near-interfacial V_O defect with one N atom added, a-Al2O3 on a-InGaZnO4 (depth in a-InGaZnO4 = 6.6 Å, relative to interface 2) was studied in DFT (r2SCAN) (remark: one site in one model; the glass itself may hold the carrier; the defect moves or rebonds away from this site; includes a wider rearrangement of the stack; an unsure charge correction; the same calculation in HSE06 missed its lab check), where its thermodynamic transition level ε(+5/-1) relative to the valence band maximum of amorphous InGaZnO4 equals 1.07 eV.
Within hybrid DFT (HSE06), N on O's site near the interface of amorphous SiO2 on amorphous InGaZnO4 (3.0 Å into the amorphous InGaZnO4 from interface 1) (remark: one site in one model; a metastable level; the glass itself may hold the carrier; this method missed its lab check) is found to have a thermodynamic transition level ε(0/-1) relative to the valence band maximum of amorphous InGaZnO4 of 1.75 eV.
Within hybrid DFT (HSE06), an O vacancy with added 2 F near the interface of amorphous HfO2 on amorphous InGaZnO4 (2.0 Å into the amorphous InGaZnO4 from interface 2) (remark: one site in one model; the glass itself may hold the carrier; the defect moves or rebonds away from this site; involves a charge at which the stack's own anions bond to each other; this method missed its lab check) is found to have a thermodynamic transition level ε(+2/0) relative to the valence band maximum of amorphous InGaZnO4 of 1.83 eV.